We ran r2SCAN+rVV10//rev-vdW-DF2 on CCHC(CC)CHCHCC(ads) → CCHCCHCHCC(ads) + C2(ads) on O-covered Ru(0001), initial O coverage 7.9 atoms nm⁻² (cell cross-section 1.02 nm^2) (remark: the same calculation in rev-vdW-DF2 missed its lab check on clean surfaces' barriers; the layer rearranges into a higher form than its reference, and a lower one may exist) and found that its activation barrier relative to the adsorbed reactant is 1.65 eV, its activation energy of the reverse reaction from the separately adsorbed products is 1.00 eV and its E$_{TS}$(covered) − E$_{TS}$(clean), both relative to the gas phase is 3.48 eV.
When the reaction Ti(NH3)F2* → Ti(NH3)F* + F* on N/Ti-terminated TiN(100) is calculated with rev-vdW-DF2 (remark: this method missed its lab check), the activation barrier relative to the adsorbed reactant is 1.38 eV.